| formula | space group | case | theory | intraband plasma frequency [eV] |
|---|---|---|---|---|
| Hf4B2N3 | P-3m1 | - | r2SCAN, from the optical spectrum | 6.36 |
| RbZr3C2O2 | R-3m | wavelength: 633, thickness: 10 | PBEsol, from the optical spectrum | 3.70 |
| CaB2C6 | P6/mmm | - | r2SCAN+rVV10, from the optical spectrum | 1.76 |
| TiV2C | I4/mmm | wavelength: 450, thickness: 10 | PBE, from the optical spectrum | 4.46 |
| SrAlSi | P-6m2 | - | r2SCAN, from the optical spectrum | 4.00 |
| LuPdPb | P-62m | - | r2SCAN, from the optical spectrum | 3.41 |
| IrGaSi | F-43m | wavelength: 532, thickness: 10 | PBEsol, from the optical spectrum | 7.54 |
| pyrite-type silicon diphosphide | Pa-3 | - | r2SCAN, from the optical spectrum | 2.80 |
| LuPtSi | P-6m2 | wavelength: 633, thickness: 10 | PBEsol, from the optical spectrum | 5.35 |
| Cs6CdC48 | P2/m | wavelength: 633, thickness: 10 | PBEsol, from the optical spectrum | 3.09 |
| BaGa3Sn | I4mm | - | r2SCAN, from the optical spectrum | 4.80 |
| Nb2CSe2 | P-3m1 | - | r2SCAN, from the optical spectrum | 3.07 |
| BiZnF6 | R-3 | - | r2SCAN+rVV10, from the optical spectrum | 1.94 |
| Au2GaAl3 | R3m | - | r2SCAN, from the optical spectrum | 7.67 |
| SrMgIn | Pnma | - | r2SCAN, from the optical spectrum | 2.98 |
| TiNbB2Cl2 | P3m1 | wavelength: 633, thickness: 10 | PBEsol, from the optical spectrum | 3.81 |
| CaTaN2 | R-3m | - | r2SCAN, from the optical spectrum | 5.35 |
| TaSeS | P63/mmc | - | r2SCAN, from the optical spectrum | 3.39 |
| Mg3Pd3GeSb2 | Imm2 | wavelength: 633, thickness: 10 | PBEsol, from the optical spectrum | 5.52 |
| Pt3CuAl8 | I4/mmm | - | r2SCAN, from the optical spectrum | 7.24 |
| Ca2MgAl2 | Immm | - | r2SCAN, from the optical spectrum | 4.54 |
| LuIrC | P42/mmc | - | r2SCAN+rVV10, from the optical spectrum | 5.29 |
| RhAs2 | Pa-3 | wavelength: 800, thickness: 10 | PBEsol, from the optical spectrum | 3.60 |
| ZnAl3 | Pm-3m | wavelength: 200, thickness: 10 | r2SCAN, from the optical spectrum | 11.86 |
| Sc7Ru6Cl2 | I4/mmm | wavelength: 633, thickness: 10 | r2SCAN+rVV10, from the optical spectrum | 4.41 |
| LiZnGa | P3m1 | wavelength: 300, thickness: 10 | PBEsol, from the optical spectrum | 8.51 |
| MgIn2Te | I4/mmm | wavelength: 633, thickness: 10 | PBEsol, from the optical spectrum | 6.17 |
| Mg2GaN | P63/mmc | - | r2SCAN+rVV10, from the optical spectrum | 4.80 |
| Lu4NH4 | P-3m1 | wavelength: 633, thickness: 10 | PBE, from the optical spectrum | 2.57 |
| Tl2Ba2CuO6 | I4/mmm | wavelength: 633, thickness: 200 | PBEsol, from the optical spectrum | 2.28 |
| LiCdIn | P-6m2 | - | r2SCAN, from the optical spectrum | 6.20 |
| ScHfTi2N4 | P3m1 | - | r2SCAN, from the optical spectrum | 5.51 |